Calculated properties

compound, space group, functional, modulus of rigidity (G) [GPa], Young modulus [GPa], Poisson's ratio, ρ_calc [g/cm^3], bulk modulus −V(∂P/∂V) [GPa], universal anisotropic index
CF4, C2/c, r2SCAN+rVV10, 5.4, 13.8, 0.27, 2.46, 10.0, 1.2
VSF3, P21/c, r2SCAN+U, 17.3, 45.8, 0.33, 3.15, 43.6, 1.6
Al4CuIr3La2, "P-4m2, #115", r²SCAN, 21.9, 62.0, 0.42, 9.04, 124, 2.1
PrRuSi, "P4/nmm, #129", r²SCAN, 48.4, 120, 0.25, 7.11, 68.9, 1.8